aqueous cleavage of the Si-O bond of Si(OH)3-OC2H5 (a cluster model of deposited SiO2) by F⁻, 3 further explicit waters, etchant at 1 mol/L, associative path; r²SCAN-D4/SMD//B3LYP-D4 (remark: this method missed its lab check; the change with temperature is unreliable); log10 of the Eyring rate constant per bond (s⁻¹) at 80 °C and 1 M etchant 1.7
Ge(GeH3)F2-H oxidation at the Ge-H bond (Ge cluster model, oxidant: HO2⁻, solvent: water), 3 further explicit waters, etchant at 1 mol/L, multistep oxidation; PBE0-D3(BJ)/SMD//B3LYP-D4 (remark: this method missed its lab check; the change with temperature is unreliable; ωB97M-V's barriers for Ge and SiGe are far above those from measured etch rates); log10 of the Eyring rate constant per bond (s⁻¹) at 80 °C and 1 M etchant -2.4